DFT results

r2SCAN predicts that orthorhombic K₂RuONCl₅ (potassium pentachloronitrosylruthenate) in Pnma has a m_e* along a of 5.5 m0, an effective electron mass in the c direction of 5.6 m0 and a m_e*[010] of 13 m0.
r2SCAN predicts that tetragonal NaFrH₂ in P4/nmm has a m_e* in the ab plane of 0.44 m0 and an effective electron mass in the c direction of 0.46 m0.